Simulation summary

an extra Mo atom in amorphous Al2O3, charge 0, mean over cells' lowest sites by DFT (r2SCAN) (remark: a learned potential made the glass) -> electrons lost by Mo according to Bader charge analysis 0.58 e
bare Mo(110) surface, surface Mo atom (bonded to 10 Mo, and to O of the adsorbate; 0.2 Å above the adsorbate-free surface's top heavy atom; one of 2 alike) beside intact adsorbed Ti(OMe)4, at a coverage of 0.89/nm² by r²SCAN on r²SCAN+rVV10 geometries -> ground-state q_Bader(Mo) 0.29 e, Q_Bader of Mo (final state, incl. core-hole charge) -0.16 e